We ran r²SCAN on C at the fcc Cu Σ13 (510)[001] symmetric tilt boundary (area per solute atom of 0.98 nm²) (remark: this method missed its lab check) and found that its ΔE<sub>seg</sub> for the lowest-energy segregation site, bulk Cu interstitial reference (negative = attractive) is -1.01 eV.